Task: estimate the DFT-r2SCAN result for Pd6Ge2Bi(10-11) (P-62m).
Answer: adsorption energy of whole H2 in r2SCAN -0.38 eV

Task: estimate the DFT-PBEsol result for Mg4Pd7Bi(001) (P4/nmm).
Answer: surface energy 0.24 J/m2